Computed values

Crystal  Space group  System  Theory  Remark  Result
MoW2O9  P-3m1  -  r2SCAN  doubtful: it includes the strain energy of another functional's geometry  energy relative to the composition-weighted average of WO3 and MoO3 in their Pm-3m forms 1.384 meV per atom
zinc germanium nitride  No. 160  substitutional silver on the zinc site, 14.3% Ag substitution  WC  -  net spin magnetic moment per cell 0.950 μ_B; highest spin magnetic moment among all atomic sites 0.170 μ_B